Computed values

Q: What does LDA give for a sheet of SnSb2Te4 (bilayer, one layer rotated by 180°, Te over deeper-lying Te) (remark: doubtful)?
A: The E_vac − E_VBM is 5.03 eV.

Task: estimate the PBE+D3(BJ) result for a sheet of MoSeTe (bilayer, 180° twist, Se on top of Te) (remark: doubtful).
Answer: E_vac − E_VBM 4.16 eV

Q: What does PBE+D3 give for a sheet of InGaSe2 (bilayer, 180° twist, Se on top of Ga) (remark: doubtful)?
A: The E_vac − E_VBM is 5.37 eV.

Q: What does r2SCAN+D3(BJ) give for a sheet of InGaS2 (two monolayers stacked with a 180° twist, sulfur above sulfur) (remark: doubtful)?
A: The E_vac − E_VBM is 6.73 eV.

Task: estimate the r2SCAN+rVV10 result for a sheet of WS2 (two layers, turned 180°, S over W).
Answer: E_vac − E_VBM 5.52 eV

Task: estimate the SCAN result for a sheet of InSe (indium(II) selenide) (double layer, 180° relative rotation, Se facing a hollow of the other layer).
Answer: E_vac − E_VBM 5.85 eV

Q: What does LDA give for a sheet of PtTe2 (two layers, turned 180°, Te over Te)?
A: The E_vac − E_VBM is 4.81 eV.

Task: estimate the r2SCAN+D3(BJ) result for a sheet of Ga2TeSe (two layers, parallel, Te over a hollow) (remark: doubtful).
Answer: E_vac − E_VBM 5.72 eV

Task: estimate the HSE06@PBE result for a sheet of MoTe2 (two layers, turned 180°, Te over Mo).
Answer: E_vac − E_VBM 4.90 eV

Task: estimate the PBE+SOC result for a sheet of GeSe (germanium(II) selenide) (parallel-stacked bilayer, Ge on top of Se) (remark: doubtful).
Answer: E_vac − E_VBM 5.72 eV

Task: estimate the PBE+D3(BJ) result for a sheet of CdCl2 (cadmium dichloride) (two monolayers stacked with a 180° twist, chlorine above chlorine).
Answer: E_vac − E_VBM 7.97 eV

Task: estimate the r2SCAN+rVV10 result for a sheet of SnS2 (two layers, turned 180°, S over Sn).
Answer: E_vac − E_VBM 7.06 eV

Q: What does PBE+D3(BJ) give for a sheet of PtSSe (two layers, turned 180°, Se over Pt) (remark: doubtful)?
A: The E_vac − E_VBM is 6.00 eV.

Q: What does revPBE+D3(BJ) give for a sheet of Al2SeS (two layers, parallel, Se over a hollow) (remark: doubtful)?
A: The E_vac − E_VBM is 5.82 eV.

Q: What does PBE give for a sheet of GeBrI (parallel-stacked bilayer, I on top of Ge) (remark: doubtful)?
A: The E_vac − E_VBM is 6.42 eV.

Task: estimate the WC result for a sheet of SnBiSbTe4 (two layers, turned 180°, Te over a deeper Te).
Answer: E_vac − E_VBM 4.87 eV